First-principles data

We ran rev-vdW-DF2 on atomic I adsorbed on Ru(0001) precovered with 2.5 acac per nm² (1.59 nm² cell, acac: acetylacetonate) (remark: this method missed its lab check on clean surfaces; the clean surface's cell may differ in width) and found that its weakening of adsorption relative to the clean surface (positive if weaker) is 0.30 eV.

We ran rev-vdW-DF2 on C2H5-precovered Mo(110) (3.6 C2H5 per nm²) with adsorbed MoO2Br2 (slab cell with a surface area of 1.12 nm²) (remark: this method missed its lab check on clean surfaces; the layer rearranges into a higher form than its reference, and a lower one may exist; it may split as it lands) and found that its weakening of adsorption relative to the clean surface (positive if weaker) is 0.67 eV.